Q: What does RPBE at r2SCAN's lattice give for B on Si's site in β-Si3N4 (P63/m) (charge -1, Cs symmetry)?
A: The mean distance from B to 4 N neighbours (for the defect's B) is 1.611 Å.

Q: What does r²SCAN give for B on Al's site in wurtzite AlN (P63mc) (charge 0, C3v symmetry)?
A: The mean distance from B to 4 N neighbours (for the defect's B) is 1.680 Å and the net spin moment is 0 μB.